Simulation summary

compound & system & functional & remark & result \\
\hline
amorphous InGaZnO4 (cooled at 3 K/ps) & In atom (bonded to 5 O; 2.94 Å from the defect) at interstitial H (charge +1; as a hydroxyl; nearest metals Zn at 2.3 Å, Zn at 2.4 Å, Zn at 2.5 Å, Ga at 2.6 Å and In at 2.9 Å) & LAK on r2SCAN geometries & such values missed their lab check, which had only other elements; a learned potential made the glass; includes a lasting rearrangement of the glass & ¹¹⁵In C_Q 370 MHz \\
amorphous In-Ga-Zn-O (In:Ga:Zn = 3:1:2) & In atom (bonded to 6 O; 2.76 Å from the defect) at interstitial H (charge -1; as H on metal; nearest metals In at 1.8 Å, Zn at 2.0 Å, Ga at 2.7 Å, In at 2.8 Å and Zn at 2.9 Å) & LAK on r2SCAN geometries & such values missed their lab check, which had only other elements; a learned potential made the glass; usually not the lowest form at this charge; includes a lasting rearrangement of the glass & ¹¹⁵In C_Q 273 MHz \\
amorphous In-Ga-Zn-O (In:Ga:Zn = 4:2:3) & In atom (bonded to 5 O; 3.05 Å from the defect) at an O vacancy holding one H (charge -1; as H on metal; the missing O was bonded to 1 In, 1 Ga and 2 Zn; nearest metals Zn at 1.6 Å, Ga at 1.7 Å, Zn at 2.0 Å, In at 2.6 Å and Zn at 3.2 Å) & HSE06 on r2SCAN geometries & such values missed their lab check, which had only other elements; a learned potential made the glass; it may ionize in a larger cell; metals trap two of the electrons, and in HSE06 such forms are almost never as stable as charge +1 & ¹¹⁵In C_Q 214 MHz \\
amorphous In-Ga oxide (In:Ga = 2:1) & In atom (with a share of the trapped electrons; neighbours O at 2.17, 2.21, 2.23, 2.34 and 2.37 Å; nearest metal Ga at 3.08 Å; 1.86 Å from the defect) at an O vacancy (charge 0; the missing O was bonded to 2 In and 1 Ga; nearest metals Ga at 1.5 Å, In at 1.9 Å, In at 2.4 Å, In at 3.2 Å and Ga at 3.3 Å) & LAK on r2SCAN geometries & such values missed their lab check, which had only other elements; a learned potential made the glass & ¹¹⁵In C_Q 116 MHz; asymmetry η_Q of the quadrupole coupling tensor 0.44 \\